DFT results

Within transition-state theory on RPBE//r2SCAN+rVV10, the ligand transfer F* + Al(CH3)3 → CH3* + AlF(CH3)2, which hands CH3 to a top Al atom (originally bonded to 2 O and 2 F) on fluorinated α-Al2O3 (0001) surface with an F coverage of 10.2 nm⁻² (1.37 nm² surface cell) (remark: r2SCAN+rVV10 missed its lab check on barriers; a higher saddle may lie on the way; the products lie above the transition state; the saddle may be that of another motion; the starting site has a lower form) is found to have a log10 of the rate constant of crossing the barrier in s⁻¹ (from the adsorbed state, 150 °C) of 11.6, a log10 of the rate constant of crossing the barrier in s⁻¹ (from the adsorbed state, 250 °C) of 11.8 and a log10 of the rate constant of crossing the barrier in s⁻¹ (from the adsorbed state, 350 °C) of 12.0.
Within HSE06 hybrid DFT, La,H-codoped t-ZrO2 (P42/nmc) with 6.25% La on the cation sublattice and 3.12% H on the anion sublattice (unstressed, disorder represented by a single Zr30La2O62H2 quasirandom cell) (remark: not checked against measurements) is found to have a calculated band gap (counting any defect levels) of 5.3 eV.
Within rev-vdW-DF2, the reaction SiN(C(CH3)(NCH(CH3)2))(CH(CH3)2)* → iPr-amd* + Si* on Si-terminated CoSi2(111) (iPr-amd: N,N'-diisopropylacetamidinate) (remark: a much lower path may exist) is found to have a N-Si distance in the transition state (breaking bond) of 2.45 Å, a magnitude of the transition state's imaginary frequency (rigid slab) of 51 cm-1, a net Bader charge on the adsorbate in the transition state of -0.26 e and a zero-point correction to the forward barrier of -0.10 eV.
Within vdW-DF2, BuSH adsorbed on Ir(111), with a quarter layer of O in fcc hollows (2×2) (molecular adsorption, coverage 0.98 nm⁻²) is found to have a shortest bond from adsorbate S to surface Ir of 2.46 Å.
Within r2SCAN-D4//ωB97X-D3(BJ), the HfCl2(NH3)⁻ + Cl dissociation channel of electron attachment to an isolated HfCl3(NH3) molecule (remark: not checked against measurements) is found to have a thermochemical threshold energy at 0 K of 4.91 eV.
single Cr atom on freestanding 1T-SnS2 monolayer with two S vacancies at nearest sites on opposite faces was studied in rev-vdW-DF2 on r2SCAN+rVV10 geometries (remark: the same calculation in r2SCAN+rVV10 missed its lab check), where its binding energy (at its deepest site, against the free atom, positive if bound) equals 4.89 eV, its energy relative to the free atom (at the transition state for passing through) equals -2.01 eV, its energy relative to an adatom on the pristine sheet (at its deepest site) equals -1.29 eV and its energy relative to an adatom on the pristine sheet (at the transition state for passing through) equals 1.59 eV.
the aqueous cleavage of the Ta-O bond of TaO(OH)2-OTaO(OH)2 (a cluster model of Ta2O5) by water (3 further explicit waters, in pure water, hydrolysis) was studied in ωB97M-V/C-PCM//B3LYP-D4 (remark: this method missed its lab check; the metal has fewer neighbors than in many solids, so may react far more easily than its film; the metal may hold too few waters; ωB97M-V's barriers on metals are below measured ones; forms with a further bridge, which can be much lower, were left out), where its Gibbs energy barrier at 25 °C (largest rise from the reactants or any minimum reached first) equals 90.2 kJ/mol and its log10 of the Eyring rate per bond in s⁻¹ (25 °C, in pure water) equals -3.0.
The reaction O-SiMe3* + H → O-SiMe2* + CH4 (ligand's removal by a hydrogen atom; following O-H* + SiMe3(NMe2) → O-SiMe3* + HNMe2; the grafted Si is bonded to one O of the surface) on α-cristobalite SiO2(101) with 4.9 single Si-OH groups per nm² (1.63 nm² surface cell) was studied in r2SCAN+rVV10, where its Bader charge of the reacting Si atom at the transition state equals 2.66 e, its Bader charge of the reacting C atom at the transition state equals -0.36 e and its Bader charge of the reacting H atom at the transition state equals -0.13 e.
A neutral Si atom on Ga's site in GaN(0001) surface with hydrogen adatoms (3/4 ML H, 1.05 nm² supercell) was studied in r2SCAN+rVV10 (remark: this method missed its lab check; the polar slab has an unscreened field; the reference has a trapped carrier, so it depends on that one's depth), where its segregation energy from the fifth atomic layer to the top atomic layer (a covered site) (negative if favourable) equals -0.54 eV, its segregation energy from the fifth atomic layer to the top atomic layer (a threefold site) (negative if favourable) equals -0.18 eV and its segregation energy from the fifth atomic layer to the third atomic layer (negative if favourable) equals -0.51 eV.
CHNH2* → CNH2* + H* on Al/Sc-terminated Al3Sc(111) was studied in optB88-vdW//rev-vdW-DF2 (remark: the same calculation in rev-vdW-DF2 missed its lab check), where its activation barrier from the adsorbed reactant equals 1.32 eV.
an isolated Cu adatom on Cu(100) with 0.25 ML of In substituted into the surface layer was studied in DFT (PBEsol) (remark: not checked against measurements; the adatom is metastable, as it's lower once it enters or rearranges the surface; the added element's arrangement is assumed), where its hopping diffusion barrier in the easiest direction equals 0.544 eV and its barrier for exchange with a surface atom equals 0.300 eV.
Within HSE06 on r2SCAN+rVV10 geometries, polar o-ZrO2 with 3.12% of the cations replaced by Ba and 1.56% of the O sites left vacant as compensation ((111)-oriented film at +2% biaxial strain, single Zr31BaO63 special quasirandom structure) (remark: not checked against measurements) is found to have a calculated band gap (counting any defect levels) of 5.3 eV.
An O atom (bonded to H and C, and to In of the surface) of intact adsorbed EtOH on clean InP(110) surface (surface coverage 0.68 nm⁻²) was studied in PBEsol ΔSCF on r2SCAN+rVV10 geometries (remark: not checked against measurements), where its core-level O 1s binding-energy shift (relative to O bonded to H and C in gaseous EtOH) equals -0.81 eV.
the reaction [CH3][N]1[Si]2[N]([CH3])[C]12[CH3]* → cyclo[C(CH3)N(CH3)SiN(CH3)]* on Ru(10-11) was studied in harmonic transition-state theory on rev-vdW-DF2 (remark: this method missed its lab check on barriers; a bond is so stretched that an adsorbate may be little more than its pieces; the barrier may be far too high, as the path may not begin at the reactant's lowest pose; further bonds break past the saddle), where its log10 of the forward rate constant in s⁻¹ (200 °C) equals 7.4, its log10 of the forward rate constant in s⁻¹ (300 °C) equals 8.4 and its log10 of the forward rate constant in s⁻¹ (400 °C) equals 9.2.
The reaction BuPO3H2 → O2P(OH)Bu* + H* (by O-H scission; BuPO3H2 = butylphosphonic acid) on disordered RuO2/Ru(0001) with 3.8 OH nm⁻², a stand-in for ruthenium's native oxide (1.57 nm² supercell) was studied in r2SCAN+rVV10 (remark: this method missed its lab check on barriers; a lower path may exist; a lower, reacted state exists; a structure isn't fully relaxed; one patch of a glass that a learned potential made), where its activation barrier (from the adsorbed state) equals 0.31 eV.
Within r2SCAN+rVV10, an N atom (in H7NSi3; bonded to 3 Si, and to Al of the surface) of reacted trisilylamine (split into H7NSi3 (on Al and Ni) and 2 × H (on Ni)) on clean NiAl(110) surface (surface coverage 1.08 nm⁻²) (remark: other products may be lower) is found to have a shortest bond length N-Si of 1.77 Å, a longest bond length N-Si of 1.82 Å, a bond length N-Al (to the surface) of 2.10 Å and a height above the adsorbate-free surface's top heavy atom of 2.1 Å.
Within DFT (PBEsol), a substitutional Rh atom (Rh_C) in diamond (carbon) (charge state +1) (remark: from a small supercell, whose images affect the defect strongly) is found to have an on-site force constant of Rh (in any direction) of 43.7 eV/Å².
an extra Al atom in organosilicate glass (SiCOH) with one methyl group to three Si (charge state +2, ground-state site in each structural model, averaged over models) was studied in r2SCAN meta-GGA (remark: the glass is a bond-switching model), where its Bader charge of Al equals 2.11 e and its net spin moment equals 1 μB.
the rearranged hydroxylated (OH-terminated) hexagonal La2O3(0001) surface at an adsorbed HCl coverage of 3.3 nm⁻² (1.20 nm² surface cell) was studied in r2SCAN+rVV10 (remark: a rebuilt layer, which a real surface needn't reach; from a provisional projection), where its mean ICOHP of the intact back bonds to O before the modification (surface La bonded to 2 Cl of the added atoms) equals -3.38 eV and its mean ICOHP of the intact back bonds to O after the modification (surface La bonded to 2 Cl of the added atoms) equals -3.09 eV.
Hf0.5Zr0.5O2:Ge (Pca2₁, Ge on 6.25% of cation sites) ((001) film with εxx = εyy = -1% in the film plane, one Hf15Zr15Ge2O64 SQS supercell, all polar units switched together via the tetragonal phase) was studied in r2SCAN+rVV10 (remark: this method missed its lab check; real films switch at far lower fields), where its intrinsic coercive field from the path's steepest slope (forward) equals 8.7 MV/cm and its intrinsic coercive field from the path's steepest slope (backward) equals 10.5 MV/cm.
An O atom (bonded to 2 Ga and 1 Zn; 3.13 Å from the defect) at an O vacancy (charge +2; the missing O was bonded to 1 In, 1 Ga and 1 Zn; nearest metals In at 2.3 Å, Zn at 2.4 Å, Ga at 2.7 Å, Zn at 2.9 Å and Zn at 3.5 Å) in low-density amorphous InGaZnO4 (4.75 g/cm³) was studied in LAK on r2SCAN geometries (remark: such values missed their lab check; a learned potential made the glass; includes a lasting rearrangement of the glass), where its quadrupole coupling C_Q of ¹⁷O equals 3.85 MHz.
Within r2SCAN with semicore states, an In atom (bonded to 6 O at 2.05 to 2.59 Å) in amorphous In-Zn oxide (In:Zn = 5:1) (defect-free, quenched sample 1) (remark: such values missed their lab check, which had only other elements; a learned potential made the glass) is found to have a quadrupole coupling C_Q of ¹¹⁵In of 272 MHz.
the gas-phase reaction ZnCl(OtBu) → Zn(OtBu) + Cl was studied in a collision-limit estimate on CCSD(T)//PBE0-D3(BJ) (remark: not checked against measurements), where its log10 of an upper bound on the high-pressure rate constant in s⁻¹ (200 °C) equals -31.7, its log10 of an upper bound on the high-pressure rate constant in s⁻¹ (300 °C) equals -23.2 and its log10 of an upper bound on the high-pressure rate constant in s⁻¹ (400 °C) equals -17.3.
aqueous [TeOF3(OH)2]⁻ (octahedral, singlet) was studied in ωB97M-V/SMD//B3LYP-D4 with no outer waters, where its HOMO energy equals -10.982 eV, its LUMO energy (may be a diffuse state) equals -0.581 eV, its continuum solvation energy equals -269.0 kJ/mol and its dipole moment (about the center of mass) equals 7.44 D.